compound  space group  system  method  He–host binding energy for a single guest atom [eV]  ΔV on adding one He atom [Å^3]  He-induced change in net cell magnetic moment (one atom added) [Bohr magnetons]
hexagonal Ti3Nb2Sn3  P6_3/mcm, No. 193  interstitial He atom (He_i)  LDA  -1.13  4.1  0.00